r2SCAN+rVV10 gives the reaction O-H* + MoO2Cl2 → O-MoO2Cl* + HCl at a full inhibitor layer of HCOOH (bound by HCOOH + OH* → CHO2* + H2O; 4.5 per nm²), less one molecule per cell, on a-Al2O3 with a surface OH coverage of 7.2 per nm² (lateral cell area: 1.11 nm²) (remark: an unconfirmed saddle; one patch of a glass that a learned potential made; the slab has a lower form) an interatomic distance between the reacting hydrogen and chlorine atoms at the transition state of 1.68 Å, an interatomic distance between the reacting molybdenum and oxygen atoms at the transition state of 2.15 Å, an interatomic distance between the reacting oxygen and hydrogen atoms at the transition state of 1.10 Å and an interatomic distance between the reacting molybdenum and chlorine atoms at the transition state of 3.54 Å.